1. amorphous InGaZnO₄, Ga atom (bonded to 4 O; 3.80 Å from the defect) at an O vacancy (charge 0; the missing O was bonded to 2 In and 1 Zn; nearest metals Zn at 1.7 Å, In at 1.8 Å, In at 2.2 Å, Zn at 2.7 Å and Zn at 3.1 Å): HSE06 on r²SCAN geometries (remark: such values missed their lab check; a learned potential made the glass) quadrupole interaction constant C_Q of the ⁷¹Ga nucleus 14.7 MHz